{"compound": "individual H2 molecule on an unsupported, one-atom-thick h-BN membrane perforated by removing one six-atom ring, with each of the 6 rim atoms bonded to one hydrogen atom", "method": "transition-state theory on rev-vdW-DF2 on r²SCAN+rVV10 geometries", "remark": "not checked against measurements; rough, by a factor of ten or more; no tunnelling", "log10 of the crossing frequency in s⁻¹ through a single pore from the gas at 1 bar, 25 °C": -4.6, "log10 of the crossing frequency in s⁻¹ through a single pore from the gas at 1 bar, 400 °C": 2.1}